Computed values

Q: What does LAK ΔSCF on r2SCAN geometries give for an amorphous oxide with a metal composition of In:Ga:Zn = 1:4:1 (pristine structure from quench run 4) (remark: such values missed their lab check; a learned potential made the glass)?
A: The shift in mean XPS binding energy difference (O 1s − In 3d), referenced to crystalline In2O3 is 0.22 eV, the change in the average O 1s − Ga 2p binding energy difference relative to crystalline β-Ga2O3 is -0.21 eV and the shift in mean XPS binding energy difference (O 1s − Zn 2p), referenced to crystalline ZnO is -0.25 eV.

Task: estimate the HSE06 ΔSCF on r2SCAN geometries result for amorphous indium zinc oxide with an atomic In:Zn ratio of 1:2 (pristine structure from quench run 6) (remark: such values missed their lab check; a learned potential made the glass).
Answer: shift in mean XPS binding energy difference (O 1s − In 3d), referenced to crystalline In2O3 -0.09 eV and shift in mean XPS binding energy difference (O 1s − Zn 2p), referenced to crystalline ZnO -0.47 eV